{"formula": "4H-SiC(0001̄) contacted by RhO₂", "xc": "r2SCAN with HSE06 band edges", "remark": "this method failed its lab check", "ΦBn [eV]": 2.44, "ΦBp [eV]": 0.70}
{"formula": "InGaP₂(110) contacted by Nb₃Ga", "xc": "r2SCAN with HSE06 band edges", "remark": "this method failed its lab check", "ΦBn [eV]": 0.67, "ΦBp [eV]": 1.07}
{"formula": "P63/mmc PtSb(10-11) on P63/mmc YCuO2(10-10)", "xc": "r2SCAN+rVV10 with HSE06 band edges", "remark": "this method failed a lab check: a barrier's change between two metals on one substrate", "ΦBn [eV]": 2.29, "ΦBp [eV]": 1.64}
{"formula": "YNi₂(110) [Fd3̄m]/CaCrO₄(101) [I4₁/amd]", "xc": "r2SCAN+rVV10 with HSE06 band edges", "remark": "this method failed a lab check: a barrier's change between two metals on one substrate", "ΦBn [eV]": 0.09, "ΦBp [eV]": 3.47}
{"formula": "diamond-type C(001) with an Ag(111) overlayer", "xc": "r2SCAN+rVV10 with HSE06 band edges", "ΦBn [eV]": 4.22}
{"formula": "Mo₂GaC(0001) [P6₃/mmc]/Cu₂GeSe₃(010) [Cc]", "xc": "r2SCAN+rVV10 with HSE06 band edges", "remark": "this method failed a lab check: a barrier's change between two metals on one substrate", "ΦBn [eV]": -0.23, "ΦBp [eV]": 0.72}
{"formula": "Pmmn Ag3Sn(001) on Pnma GeSe(100)", "xc": "r2SCAN+rVV10 with HSE06 band edges", "remark": "this method failed a lab check: a barrier's change between two metals on one substrate", "ΦBn [eV]": 0.62, "ΦBp [eV]": 0.71}
{"formula": "Co₂MnSi(110) [Fm3̄m]/Gd₂O₃(110) [Ia3̄]", "xc": "r2SCAN+rVV10 with HSE06 band edges", "remark": "this method failed a lab check: a barrier's change between two metals on one substrate; 4f levels left out", "ΦBn [eV]": 2.48, "ΦBp [eV]": 2.91}
{"formula": "TaIr3 on 3C-SiC(001)", "xc": "r2SCAN with HSE06 band edges", "remark": "this method failed its lab check", "ΦBn [eV]": 0.75, "ΦBp [eV]": 1.47}
{"formula": "Si(001) contacted by MoSi₂, with interfacial Sr", "xc": "r2SCAN with HSE06 band edges", "remark": "this method failed its lab check", "ΦBn [eV]": 0.49, "ΦBp [eV]": 0.63}
{"formula": "PaIr₃(110) [Pm3̄m]/AlInP₂(100) [P4̄m2] [zincblende (110)]", "xc": "r2SCAN+rVV10 with HSE06 band edges", "remark": "this method failed a lab check: a barrier's change between two metals on one substrate", "ΦBn [eV]": 0.96, "ΦBp [eV]": 1.22}
{"formula": "Al(001) on BeAl2O4(101) (olivine structure)", "xc": "r2SCAN+rVV10 with HSE06 band edges", "ΦBn [eV]": 3.68}
{"formula": "R-3 Pd20Te7(01-12) on C2/m HgCdO2(11-1)", "xc": "r2SCAN+rVV10 with HSE06 band edges", "remark": "this method failed a lab check: a barrier's change between two metals on one substrate", "ΦBn [eV]": 0.16, "ΦBp [eV]": 1.69}
{"formula": "amorphous MgO on GaAs", "observed": "the interface of GaAs with MgO: conduction band offset 2.2 eV (MgO's edge is the higher, n-type GaAs); the interface of MgO with GaAs: valence band offset 4.2 eV (in size, (001) face, MgO on GaAs(001), photoemission)", "xc": "r2SCAN with hybrid band edges", "remark": "a learned potential made the glass; this method failed its lab check", "ΔEc (MgO relative to GaAs) [eV]": 1.651, "ΔEv (GaAs relative to MgO) [eV]": 2.778}
{"formula": "TiN(111)/4H-SiC(0001) interface with Pt substituted for Ti", "case": "incorporated dose: 3.05x10^14 at/cm2", "xc": "HSE06", "remark": "the cell has a built-in field; a lone dopant may differ; an idealized interface; the same calculation in r2SCAN failed its lab check on Si and Ge", "Schottky barrier height for electrons, φBn [eV]": 1.25, "p-type SBH [eV]": 1.88}
{"formula": "WIr on BeTe(001)", "xc": "r2SCAN with HSE06 band edges", "remark": "this method failed its lab check", "ΦBn [eV]": 1.97, "ΦBp [eV]": 0.44}
{"formula": "NbPtSi on 6H-SiC(0001)", "xc": "r2SCAN with HSE06 band edges", "remark": "this method failed its lab check", "ΦBn [eV]": 1.31, "ΦBp [eV]": 1.60}
{"formula": "AlSb(001) contacted by PdCoO₂", "xc": "r2SCAN with HSE06 band edges", "remark": "this method failed a lab check: a barrier's change between two contacts on one III–V crystal; this method failed a lab check: a barrier's change between two nitrides or other such compounds on Si or Ge", "ΦBn [eV]": 1.23, "ΦBp [eV]": 0.34}
{"formula": "Si(110) contacted by LaSi, with interfacial Zn", "xc": "r2SCAN with HSE06 band edges", "remark": "this method failed its lab check", "ΦBn [eV]": 0.43, "ΦBp [eV]": 0.69}
{"formula": "Cmcm Pd3S(001) on F-43m AlSb(110)", "xc": "r2SCAN+rVV10 with HSE06 band edges", "remark": "this method failed a lab check: a barrier's change between two metals on one substrate", "ΦBn [eV]": 0.99, "ΦBp [eV]": 0.56}
{"formula": "VN(100) [Fm3̄m]/Sr₂TiO₄(001) [I4/mmm]", "xc": "r2SCAN+rVV10 with HSE06 band edges", "remark": "this method failed a lab check: a barrier's change between two metals on one substrate", "ΦBn [eV]": 0.24, "ΦBp [eV]": 3.29}
{"formula": "amorphous Ta₀.₈Si₀.₂O₂.₄ on Ga₂AsSb", "xc": "r2SCAN with hybrid band edges", "remark": "a learned potential made the glass; this method failed its lab check", "ΔEc (Ta₀.₈Si₀.₂O₂.₄ relative to Ga₂AsSb) [eV]": 1.626, "ΔEv (Ga₂AsSb relative to Ta₀.₈Si₀.₂O₂.₄) [eV]": 4.023}
{"formula": "3C-SiC(001) contacted by RuO₂", "xc": "r2SCAN with HSE06 band edges", "remark": "this method failed its lab check", "ΦBn [eV]": 0.16, "ΦBp [eV]": 2.07}
{"formula": "MgPd(110) [Pm3̄m]/Ca₃WO₆(010) [P2₁/c]", "xc": "r2SCAN+rVV10 with HSE06 band edges", "remark": "this method failed a lab check: a barrier's change between two metals on one substrate", "ΦBn [eV]": 0.28, "ΦBp [eV]": 4.34}